DFT results

Compound & Method & Remark & Work function [eV] \\
\hline
S/Pt(111) at 0.25 ML coverage & DFT (PBEsol) & the added element's arrangement is assumed & 5.07 \\